DFT results

With r2SCAN, we obtain for monoclinic SrSmCrRuO6 in P21 an average volume per atom of 11.7 Å³/atom.
Calculations on hexagonal MoTcP2 in P-6m2 with PBEsol yield a magnetization M of 0.00 μ_B/atom.
With r2SCAN+rVV10, we obtain for Ga2GeSb in P-3m1 a magnetization M of 0.00 μ_B/atom.
Calculations on hexagonal RhTi4N3 in P63/mmc with PBEsol yield a G of 103.2 GPa and a Young modulus of 273 GPa.
With HSE06, we obtain for orthorhombic NdRu2O5 in Pnma an average volume per atom of 11.5 Å³/atom.
With r2SCAN, we obtain for Re2Ru3Os2Ir5 in Pm a magnetization M of 0.00 μ_B/atom.
With r2SCAN, we obtain for rhombohedral Mn3CoSi4 in R3 a B0 of 187 GPa.
Calculations on orthorhombic V9Fe4B2 in Cmmm with r2SCAN yield an average volume per atom of 11.8 Å³/atom.
With r2SCAN, we obtain for rhombohedral Hg2Ti4N3 in R-3m a B0 of 171 GPa.
With r2SCAN+U, we obtain for tetragonal iron(II) oxide (FeO) in I-4m2 a G of 29 GPa and a Young modulus of 80 GPa. Experiment gives FeO (cubic, Fm-3m) a shear modulus of 46.8 GPa (single crystal, isotropic average, zero-pressure intercept of linear fit below 4.7 GPa, GHz ultrasonic interferometry).
Calculations on orthorhombic LiCdGaTe3 in C2221 with HSE06 yield a theoretical smallest direct band-gap energy Eg,dir of 2.11 eV, a crystallographic density Dx of 4.99 g/cm³ and a decomposition energy (negative if stable) of 7 meV per atom.
With r2SCAN+rVV10, we obtain for trigonal MgSb4Te4 in P-3m1 a crystallographic density Dx of 6.07 g/cm³, a decomposition energy (negative if stable) of 26 meV per atom, a crystal binding energy relative to isolated atoms of 2.83 eV/atom and an electronic density of states at the Fermi level N(EF) of 0.02 per eV per atom.
With r2SCAN+rVV10, we obtain for triclinic RhTiS3 in P1 a magnetization M of 0.00 μ_B/atom.
With r2SCAN, we obtain for CaCu5-type YFe5 a theoretical band gap Eg of 0.00 eV.
Calculations on tetragonal TiW4Si3 in I4/mcm with r2SCAN yield a G of 145 GPa and a Young modulus of 366 GPa.
Calculations on tetragonal HfPt4Al in I4/mmm with r2SCAN yield a formation enthalpy of -1.14 eV/atom.
With r2SCAN+rVV10, we obtain for tetragonal Pb5Ti6SnO18 in P4mm a crystallographic density Dx of 7.48 g/cm³, a decomposition energy (negative if stable) of 22 meV per atom and a crystal binding energy relative to isolated atoms of 5.91 eV/atom.
Calculations on Hf2Ni5N in P21/m with r2SCAN (remark: the magnetic order is undecided) yield a magnetization M of 0.00 μ_B/atom.
With r2SCAN, we obtain for the (021) surface of Na3MoN3 in C2/m a surface energy σ of 0.59 J m-2.
With r2SCAN, we obtain for the (-112) facet of triclinic yttrium zirconate (Y2Zr2O7) in P-1 a surface energy σ of 0.94 J m-2.
Calculations on cubic HfPtAl(110) in F-43m with r2SCAN yield a surface energy σ of 1.79 J m-2.
Calculations on NbFe2Au7 in P4/nmm with r2SCAN (remark: the magnetic order is undecided) yield a maximum atomic magnetic moment μ_max of 2.77 μB, a spontaneous magnetization of 0.36 T, a magnitude of the spin polarisation P at the Fermi energy of 12 % and a FM stabilisation energy against the most favourable competing order of 1 meV per magnetic atom.
Calculations on alpha-nickel(II) sulfide in P63/mmc with r2SCAN yield a crystallographic density Dx of 5.37 g/cm³ and a crystal binding energy relative to isolated atoms of 4.29 eV/atom. Measurements on it find a density of 5.5 g/cm³ (NiAs type). Measurements on NiS (millerite, R3m) find a cohesive energy of 4.12 eV per atom.
With r2SCAN+U+rVV10, we obtain for monoclinic Mo2O2BrCl5 in P21 a G of 12 GPa and a Young modulus of 29 GPa.
Calculations on orthorhombic ZrFe2Co6Al3(132) in Immm with r2SCAN yield a workfunction of 4.46 eV.
With r2SCAN, we obtain for orthorhombic Cr3Ni3Pd in Cmmm a formation enthalpy of -0.01 eV/atom.
Calculations on orthorhombic molybdenum hexafluoride (spin-unpolarized) with r2SCAN+U+rVV10 yield a crystallographic density Dx of 3.72 g/cm³. In experiments on MoF6 (orthorhombic, Pnma), the density is 3.27 g/cm³ (237 K).
Calculations on Sr2La2O5 in R-3m with r2SCAN yield a crystallographic density Dx of 5.77 g/cm³, a decomposition energy (negative if stable) of 29 meV per atom and a crystal binding energy relative to isolated atoms of 6.19 eV/atom.
Calculations on tetragonal MgHg7Te8 in P-4m2 with r2SCAN+rVV10 yield an average volume per atom of 34.6 Å³/atom.
With r2SCAN, we obtain for monoclinic GaGe3N5 in Pm an average volume per atom of 12.1 Å³/atom.
With G0W0 with the Bethe-Salpeter equation (from r2SCAN), we obtain for MgZr2O5 in Cmcm (remark: estimated for the indirect exciton, with the direct one at 6.01 eV) a theoretical optical gap E_opt from G_0W_0 plus the Bethe-Salpeter equation of 5.89 eV.
Calculations on ScW2N5 in P-3 with r2SCAN yield a formation enthalpy of -0.85 eV/atom.